Simulation summary

| compound | case | method | effective coordination number (ECN) of Dy | average bond length of Dy [angstrom] | effective coordination number (ECN) of Hf | average bond length of Hf [angstrom] | effective coordination number (ECN) of O | average bond length of O [angstrom] |
|---|---|---|---|---|---|---|---|---|
| non-polar Pbcn phase of HfO2 with 6.25% of the cations replaced by Dy and 1.56% of the O sites vacant for charge compensation | fully relaxed Hf30Dy2O63 supercell, one special quasi-random structure | r²SCAN+rVV10 | 5.5 | 2.244 | 5.7 | 2.078 | 2.9 | 2.084 |